DFT results

Within transition-state theory on ωB97M-V//r2SCAN+rVV10, (tert-butyl)phosphine adsorbed on non-crystalline SiO<sub>2</sub> with 4.1 surface OH groups per square nanometer (1.45 nm² periodic slab, gas held at 10 Pa) (remark: not checked against measurements; one patch of a glass that a learned potential made; the slab has a lower form) is found to have a log10(equilibrium coverage) of the molecularly adsorbed species at 250 °C, as a fraction of sites and with reactions neglected of -5.4.

Tetrakis(dimethylamido)molybdenum adsorbed on a-Si<sub>3</sub>N<sub>4</sub> with 4.3 NH<sub>2</sub>/nm² and 4.3 NH/nm² (1.16 nm² periodic slab, gas held at 10 Pa) was studied in transition-state theory on rev-vdW-DF2//r2SCAN+rVV10 (remark: not checked against measurements; one patch of a glass that a learned potential made; the reference surface relaxed to a lower form; the slab has a lower form), where its log10(equilibrium coverage) of the molecularly adsorbed species at 250 °C, as a fraction of sites and with reactions neglected equals -8.6.

Hexafluoroacetylacetone (enol) adsorbed on bare Ru(0001) (1.01 nm² cell, gas at 10 Pa) was studied in transition-state theory on optB88-vdW//r2SCAN+rVV10 (remark: not checked against measurements), where its log10(equilibrium coverage) of the molecularly adsorbed species at 250 °C, as a fraction of sites and with reactions neglected equals 0.0.